InGaZnO4 in a low-density amorphous state at 5.24 g/cm³, Zn atom (neighbours O at 1.93, 2.06, 2.18 and 2.30 Å; H at 1.78 Å; nearest metal Zn at 2.82 Å; 1.78 Å from the defect) at an O vacancy holding one H (charge 0; as H on metal; the missing O was bonded to 1 Ga and 2 Zn; nearest metals Ga at 1.8 Å, Zn at 1.9 Å, Zn at 2.1 Å, Zn at 2.8 Å and Zn at 3.8 Å) by r2SCAN meta-GGA (remark: not checked against measurements; a learned potential made the glass; it may ionize in a larger cell; the isotropic part lacks core polarization; this form is never the stable one in HSE06) => isotropic ⁶⁷Zn hyperfine coupling 54.7 MHz, principal ⁶⁷Zn hyperfine value (smallest in size) 52.0 MHz, principal ⁶⁷Zn hyperfine value (middle in size) 52.5 MHz, principal ⁶⁷Zn hyperfine value (largest in size) 59.7 MHz